First-principles data

| compound | space group | system | method | result |
|---|---|---|---|---|
| B19 TiPd | Pmma, No. 51 | - | WC | D(E) averaged from about 0.4 eV below to about 0.4 eV above E_F 1.180 states/eV per atom |
| N1 Y2 | P63mc, No. 186 | - | WC | D(E) averaged from about 0.4 eV below to about 0.4 eV above E_F 0.860 states/eV per atom |
| VIr3 | Pm-3m | - | WC | D(E) averaged from about 0.4 eV below to about 0.4 eV above E_F 0.682 states/eV per atom |
| Co3 Cu3 Pt2 | R-3m, No. 166 | 1 + 1 superlattice | vdW-DF-cx | D(E) averaged from about 0.4 eV below to about 0.4 eV above E_F 1.152 states/eV per atom; spin polarization near the Fermi level -61.56 %; highest spin moment of any atom 1.676 μB |